| Compound | Case | Functional | Remark | Result |
|---|---|---|---|---|
| Ge(100)-(2×1), with one OH and one H on each dimer, and every OH on the same side of the row | etch step (*Ge)2(*GeH)Ge(OH) + HCl(g) → (*Ge)2GeCl(OH) + *GeH2 (HCl breaking the Ge-Ge dimer bond), at the Ge that starts bonded to O at 1.80, Ge at 2.44, Ge at 2.45 and Ge at 2.51 Å, whose 2.51 Å bond breaks, 1.28 nm² cell | HSE06-D3(BJ)//r²SCAN+rVV10 with a ωB97M-V cluster correction | not checked against measurements; a proton is already shared or passed in the adsorbed state | adsorption energy before reaction (negative if bound) -0.68 eV |
| Si(111) with one H on each top Si atom | etch step Cl2(g) → Cl (on a further Si) + Cl (on a further Si), with the surface's Si-Si and Si-Si parted, and Si-H formed (the first reaction of Cl2 near the Ge-Si back bond of (*Si)GeCl3), in-plane supercell area: 1.15 nm2 | rev-vdW-DF2//r²SCAN+rVV10 | not checked against measurements | adsorption energy before reaction (negative if bound) -0.27 eV; reaction energy (from the separated reactants to the product) -0.79 eV |
| α-cristobalite SiO₂(101) slab with a surface concentration of 4.9 F atoms per nm² | ligand transfer F* + GaCl3 → Cl* + GaFCl2, which hands Cl to a top Si atom (originally bonded to 3 O and 1 F), in-plane supercell area: 1.63 nm2 | ωB97M-V//r²SCAN+rVV10 | not checked against measurements | adsorption energy before reaction (negative if bound) -0.52 eV; reaction energy (from the separated reactants to the separated products) 0.87 eV; reaction energy (from the separated reactants to the adsorbed products, before desorption) 0.23 eV; desorption energy of the gaseous product 0.64 eV |
| hydroxylated monoclinic HfO2(-111), with 2.3 terminal OH, 2.3 bridging OH and 2.3 H2O per nm² | reaction O-H* + ZrCp(NMe2)3 → O-Zr(C5H5)(NMe2)2* + HNMe2 (first ligand exchange), 1.31 nm² cell | r²SCAN+rVV10 | not checked against measurements | adsorption energy before reaction (negative if bound) -1.10 eV; reaction energy (from the separated reactants to the separated products) -1.66 eV; reaction energy (from the separated reactants to the adsorbed products, before desorption) -1.31 eV |
| amorphous Si₃N₄ with 4.3 × 10¹⁴ F/cm² and 4.3 × 10¹⁴ NH/cm² | etch step H(g) → H (on the site's neighbour N), with none of the surface's bonds parted (the first reaction of H• near the Si-N back bond (to *NH) of (*N)2(*NH)SiF), near the site: one N that starts bonded to H at 1.01, Si at 1.69 and Si at 1.71 Å, 1.16 nm² cell | RPBE//r²SCAN+rVV10 | not checked against measurements; one patch of a glass that a learned potential made; one site of one small amorphous model; the surface is metastable, as it has a lower form | adsorption energy before reaction (negative if bound) 0.13 eV |